First-principles data

Calculations on an O atom (bonded to 3 Zr at 2.09 to 2.21 Å; 2.5 Å from the defect's centre; 2.7 Å into the amorphous ZrO2 from the interface) at an O vacancy (charge -2; 4.2 Å into the amorphous ZrO2 from the interface) in a stack of amorphous ZrO2 on amorphous Al2O3 with HSE06 (remark: one small model of the interface) yield an intrinsic-atomic-orbital (IAO) charge of O (ground state) of -0.82 e.
Calculations on a C atom (in C4H10AlO; bonded to 3 H and Al) of the adsorbed product of the step O-H* + AlMe2(OiPr) → O-AlMe(OiPr)* + CH4 on amorphous SiO2 bearing 4.1 OH groups per square nanometer (coverage 0.69 per nm²) with r²SCAN ΔSCF on r²SCAN+rVV10 geometries (remark: not checked against measurements; one small patch, and a learned potential made the glass; the surface is metastable, as it has a lower form; the product may have lower forms) yield a core-level C 1s binding-energy shift (relative to C bonded to 3 H and Al in gaseous AlMe2(OiPr)) of -0.46 eV, an initial-state part of the C 1s shift (relative to C bonded to 3 H and Al in gaseous AlMe2(OiPr)) of 0.05 eV and a final-state (screening) part of the C 1s shift (relative to C bonded to 3 H and Al in gaseous AlMe2(OiPr)) of -0.51 eV.
With rev-vdW-DF2, we obtain for interstitial fluorine in the subsurface region of stepped Mo(321) (the most weakly bound atom of an adsorbed layer of 10.8 F atoms/nm² (6 per cell), with the others left on the surface, most stable site 2.15 to 4.3 Å deep) a height of F above the clean surface's top atoms of -3.91 Å, a distance from F to the nearest Mo of 2.03 Å, a distance from F to the nearest other F of the layer of 4.53 Å and a Bader charge of F of -0.81 e.
Calculations on an O atom (bonded to 3 In and 1 Zn; 3.17 Å from the defect) at interstitial H (charge -1; as a hydroxyl; nearest metals In at 2.3 Å, Zn at 2.4 Å, In at 2.5 Å, In at 2.7 Å and In at 2.9 Å) in amorphous phase of In-Ga-Zn-O with 10:1:1 cation stoichiometry with r2SCAN (remark: such values missed their lab check; a learned potential made the glass; it may ionize in a larger cell; metals trap two of the electrons, and in HSE06 such forms are almost never as stable as charge +1; includes a lasting rearrangement of the glass) yield a quadrupole coupling C_Q of ¹⁷O of 3.30 MHz and a field-gradient asymmetry η of 0.78.
With CCSD(T)//ωB97X-D3(BJ), we obtain for the gas-phase dissociation GeMe(OMe)2 → GeMe(OMe) + OCH3 (remark: not checked against measurements) a bond dissociation energy at 0 K of 2.19 eV.
Calculations on the reaction Al-O + NH3 → Al-NH2 + H-O of one molecule with one Al-O bond in amorphous Al2SiO5 (at one 1.8 Å bond picked as typical, with the attacked Al bonded to 4 O, and the leaving O to 3 Al at angles of 123° and 127° to the bond) with rev-vdW-DF2 on r²SCAN+rVV10 geometries (remark: the same calculation in r2SCAN+rVV10 missed its lab check on reaction energies; a learned potential made the glass; other bonds change too; the search is unsure in glasses with a metal; the attacked bond doesn't fully break) yield a reaction energy (from the free gas and the empty glass, negative if favourable) of 2.33 eV.
With harmonic transition-state theory on rev-vdW-DF2, we obtain for SiI* → I* + Si* on Co/Si-terminated CoSi2(110) (remark: this method missed its lab check on barriers) a log10 of the forward rate constant in s⁻¹ (200 °C) of 8.5, a log10 of the forward rate constant in s⁻¹ (300 °C) of 9.3, a log10 of the forward rate constant in s⁻¹ (400 °C) of 9.8 and a log10 of the backward rate constant in s⁻¹ (300 °C, per site at unit coverages) of 9.9.
With r2SCAN, we obtain for wurtzite ZnO with Cd on 8.33% of the cation sites ((0001) film at +1% biaxial strain, one quasi-random Zn44Cd4O48 cell, single domain) (remark: not checked against measurements) a piezoelectric constant e33 of 1.45 C/m², a piezoelectric constant e31 of -0.56 C/m², a piezoelectric constant e15 of -0.46 C/m² and a piezoelectric constant e31,f of a clamped film of -1.39 C/m².
With PBEsol, we obtain for the band of the antisymmetric C-H stretch of CH3 bonded to Si (6 modes per cell) at the reacting site after the step O-H* + SiMe3(NMe2) → O-SiMe3* + HNMe2 on hydroxylated bixbyite-phase Y2O3(111) with 3.1 × 10¹⁴ bridging OH per cm² (1.9 nm² cell) (remark: not checked against measurements; the product may have lower forms; rough, from few k-points) an infrared intensity (per cell, summed over both in-plane directions) of 48 km/mol.
With r²SCAN on r²SCAN+rVV10 geometries, we obtain for 2H-MoS2 (P63/mmc) substitutionally doped with rhenium to 5.8×10²⁰ cm⁻³ (3.12% of the molybdenum sites) (bulk layered crystal, periodic array of neutral dopants, at the undoped r2SCAN+rVV10 lattice, no spin-orbit coupling) (remark: the same calculation in HSE06 missed its lab check) an optical effective mass (undoped host with as many electrons in rigid bands) of 0.702 m_e and a unscreened plasma energy (undoped host with as many electrons in rigid bands) of 1.06 eV.
With r²SCAN on HSE06 geometries, we obtain for the Ge_Si-Cu_i associate in diamond cubic Si (Fd-3m) (charge 0, spin 1/2, about C2v symmetry, nucleus: Cu with 9 Si at 2.42 to 2.76 Å and 1 Ge at 2.79 Å, part of the defect and with the most spin) (remark: probably depends on the cell's size) a net spin on the atom (in its Voronoi cell) of 0.105 electrons.
Calculations on the reaction O-H* + GeH4 → O-GeH3* + H2 (first ligand exchange) on hydroxylated α-Al2O3(0001) surface with 15.3 nm⁻² of bridging OH (1.37 nm² cell) with r²SCAN+rVV10 yield a length of the new Ge-O bond in the product of 1.76 Å.
Calculations on outward diffusion of N at the Si-terminated C49-TiSi2(021) surface (axes a < c < b, the most weakly bound atom of an adsorbed layer of 9.8 N atoms/nm² (8 per cell), with the others left on the surface, from its most stable site up to 2.37 Å deep to that on the surface) with r²SCAN+rVV10 on rescaled rev-vdW-DF2 geometries (remark: not checked against measurements; the real surface would probably be partly covered by its own adatoms; the layer reconstructs the surface, and other reconstructions may be lower; a whole plane shifted sideways, so it may depend on the slab's size; a lower route may have been missed; the highest saddle may be that of a move along the surface) yield an overall barrier (without zero-point energy) of 0.71 eV.
With harmonic transition-state theory on RPBE//rev-vdW-DF2, we obtain for the Langmuir–Hinshelwood step RuH2(PF3)4* + H* → RuH(PF3)4* + H2* on H-precovered (13.6 H per nm²), Al-terminated RuAl(100) (1.61 nm² cell) (remark: an adsorbed state may be short-lived; it may split as it lands; may be too fast, as any rise to the separated fragments isn't counted) a log10 of the forward rate constant in s⁻¹ (200 °C, per site at unit coverages) of 9.2, a log10 of the forward rate constant in s⁻¹ (300 °C, per site at unit coverages) of 9.8 and a log10 of the forward rate constant in s⁻¹ (400 °C, per site at unit coverages) of 10.3.
Calculations on GaN, layered hexagonal, buckling suppressed by constraint, Lu dopant on 33.3% of cation sites (clamped to the wurtzite phase's (0001) plane at 0% biaxial strain, one quasi-random Ga32Lu16N48 cell) with HSE06 on r²SCAN+rVV10 geometries (remark: not checked against measurements) yield a highest filled level relative to the wurtzite film's (aligned at the anions) of 0.72 eV and a lowest empty level relative to the wurtzite film's (aligned at the anions) of 0.21 eV.
With r²SCAN ΔSCF on r²SCAN+rVV10 geometries, we obtain for an O atom (in a molecule with no bond to the surface; bonded to C and Hf) of intact adsorbed Hf(MeCp)2Me(OMe) on β-Si3N4(0001) slab terminated by 6.0 NH2 and 6.0 NH per square nanometer of surface (coverage 0.67 per nm²) (remark: not checked against measurements) a core-level O 1s binding-energy shift (relative to O bonded to C and Hf in gaseous Hf(MeCp)2Me(OMe)) of -1.07 eV, an initial-state part of the O 1s shift (relative to O bonded to C and Hf in gaseous Hf(MeCp)2Me(OMe)) of -0.26 eV and a final-state (screening) part of the O 1s shift (relative to O bonded to C and Hf in gaseous Hf(MeCp)2Me(OMe)) of -0.81 eV.
With rev-vdW-DF2, we obtain for the reaction SiH3N(CH3)2* → N(CH3)2* + SiH3* on Si-terminated Mo3Si(110) precovered with 3.7 N(CH3)2 per nm² (1.35 nm² cell) (remark: this method missed its lab check on clean surfaces' barriers; the layer rearranges into a higher form than its reference, and a lower one may exist; the search may have missed a lower arrangement of the layer; any barrier to entering the layer is left out) an energy of the transition state relative to the gas-phase reactant of 0.09 eV.
With PBE0-D3(BJ)//ωB97X-D3(BJ), we obtain for the gas-phase dissociation RuH(iPr-amd)(CO)2 → Ru(iPr-amd)(CO)2 + H (iPr-amd: N,N'-diisopropylacetamidinato) (remark: not checked against measurements) a bond dissociation energy at 0 K of 2.70 eV.
With optB88-vdW//rev-vdW-DF2, we obtain for the reaction CuI* + Al* → AlI* + Cu* on Al-terminated θ-CuAl2(001) precovered with 15.7 Al per nm² (1.46 nm² cell) (remark: this method puts whole depositions too far uphill; the surface itself rearranges; it may split as it lands; an adsorbed state may be short-lived) a reaction energy (each species adsorbed separately) of -0.21 eV.
Calculations on substitutional lanthanum (La_Hf) near the interface in an amorphous HfO2-on-InGaZn4O7 stack, both layers amorphous (0.8 Å into the amorphous HfO2 from interface 1, at a site bonded to 5 O, Fermi level at the VBM of amorphous InGaZn4O7, against double hcp La and hcp Hf) with HSE06 (remark: one site in one model; a hybrid's energy for a metal is a doubtful reference; not checked against measurements) yield a formation energy (charge +1) of 0.84 eV, a formation energy (charge 0) of 3.22 eV and a formation energy (charge -1) of 4.37 eV.
Calculations on the gas-phase formation of Hf(OH)4 and HF from Hf(OH)3F and H2O by protonolysis with ωB97X-D3(BJ) yield an activation entropy at 298 K and 1 bar (from separated reactants, singlet path) of -138.4 J/(mol K) and a zero-point contribution to the activation enthalpy (from separated reactants, singlet path) of 0.2 kJ/mol.
Calculations on wz-BeO with a cation-site Zn concentration of 33.3% (stress-free, one quasi-random Be32Zn16O48 cell, uniform polarization reversal through the layered hexagonal structure) with r2SCAN yield a spontaneous polarization (half the charge switched along c) of 108.3 μC/cm².
Calculations on the P_Si-H_i associate in tetragonal ZrSiO4 (I41/amd) (charge 0, atom: P with 1 H at 1.39 Å and 4 O at 1.61 to 1.67 Å, part of the defect) with HSE06 ΔSCF on r²SCAN geometries (remark: such values missed their lab check, which had only other elements) yield a core-level P 2p binding-energy shift (relative to P on Si's site at charge +1) of -1.39 eV.
Calculations on randomly distributed substitutional Sn on W sites in cubic W (Im-3m) (6.0 per 100 lattice sites, atoms at rest, averaged over directions) with r²SCAN + Kubo-Greenwood on PBEsol geometries (remark: spin-orbit coupling, which is left out, would probably raise it) yield a residual resistivity of 83.3 μΩ cm and a residual resistivity per defect concentration of 14 μΩ cm per % of sites.
Calculations on a surface Cu atom (bonded to 9 Cu, and to N of the adsorbate; 0.1 Å above the adsorbate-free surface's top heavy atom; one of 2 alike) beside intact adsorbed tBuNHNH2 on clean Cu(111) surface (coverage 1.14 per nm²) with r²SCAN on r²SCAN+rVV10 geometries yield a Bader charge of Cu (ground state) of 0.13 e, a Bader charge of Cu (with the core hole, counting its charge) of 0.63 e and a range of the initial-state Cu 2p3/2 shifts over the like atoms (highest less lowest) of 0.11 eV.
With RPBE//rev-vdW-DF2, we obtain for adsorbed AlH(CH3) → adsorbed Al(CH3) + adsorbed H on η2-CuAl(001) with Al/Cu termination, lattice axes labelled so that b < c < a an activation barrier from the adsorbed reactant of 0.81 eV.
With r²SCAN+rVV10, we obtain for the reaction SiH(NMe2)3 → SiH(NMe2)2* + NMe2* (dissociative adsorption) on clean buckled-dimer Ge(100)-p(2×2) (1.28 nm² cell) a Si-Ge distance at the transition state (a bond that the reaction forms) of 2.46 Å, a N-Ge distance at the transition state (a bond that the reaction forms) of 1.95 Å, a Si-N distance at the transition state (a bond that the reaction breaks) of 2.42 Å and a lower bound on the transition state's imaginary frequency of 107 cm-1.
With RPBE ΔSCF on r²SCAN+rVV10 geometries, we obtain for an F atom (bonded to Ti of the surface) of the adsorbed product of the step WF6 → WF5* + F* on clean (100) surface of TiN (coverage 0.86 per nm²) (remark: its lab check passed, but had no case like this; the program warned about the relaxation's electronic state; the product may have lower forms) a core-level F 1s binding energy (from the Fermi level, calibrated to one measured line) of 683.86 eV.
With HSE06, we obtain for the Ti_Si-H_i associate in 4H-SiC (on the quasi-cubic site of Si, net spin 1 μB at charge 0 and 0 μB at charge -1, in a metastable form at charge 0) (remark: one charge is never the lowest (negative U); such barriers missed their lab check, and real ones can be far lower) a classical capture barrier from the configuration-coordinate curves (electron capture at charge 0) of 1.70 eV, a Marcus capture barrier (electron capture at charge 0) of 2.23 eV, a classical capture barrier from the configuration-coordinate curves (hole capture at charge -1) of 0.16 eV and a Marcus capture barrier (hole capture at charge -1) of 0.05 eV.
Calculations on the reaction OH(surface) + HF(g) → F(surface) + H2O(g) on hydroxylated monoclinic ZrO2(001), with 7.5 bridging OH per nm², after replacing 5.6 OH per nm² by F (1.07 nm² cell) with r²SCAN+rVV10 (remark: not checked against measurements) yield a mean reaction energy (from zero up to this coverage) of -0.43 eV and a mean reaction energy (from 3.7 per nm² up to this coverage) of -0.32 eV.
With harmonic transition-state theory on RPBE//rev-vdW-DF2, we obtain for C2H2* dissociation to 2 CH* on CoAl(110) (mixed Al/Co termination) with an AlCl coverage of 4.4 nm⁻² (0.91 nm² cell) (remark: the barrier may be too high, as the path starts above the reactants' lowest state) a log10 of the forward rate constant in s⁻¹ (200 °C) of -5.3, a log10 of the forward rate constant in s⁻¹ (300 °C) of -2.1, a log10 of the forward rate constant in s⁻¹ (400 °C) of 0.1 and a log10 of the backward rate constant in s⁻¹ (300 °C, per site at unit coverages) of -0.1.
With r²SCAN with HSE06 band edges, we obtain for Pd on Pb's site in tetragonal PbTiO3 (P4mm) (with the pure elements as reservoirs) (remark: not checked against measurements) a formation energy with Fermi level in mid gap of 2.51 eV and a most stable charge with Fermi level in mid gap of 0.00 e.